DFT results

Formula; Space group; System; Functional; Elastic-constant Debye temperature TD [K]
copper aluminium disulphide; P42/m, tetragonal; in the unit cell of CuAlSe2; DFT-PBEsol; 171.9
AgCu2; I4/mmm, tetragonal; -; DFT-PBEsol; 286.1
BaCd2; Imma, orthorhombic; -; DFT (r2SCAN); 108.0
Ge3SiTa4Zr4; Pm, monoclinic; in the unit cell of Zr4Mo4SiGe3; DFT (r2SCAN); 410.4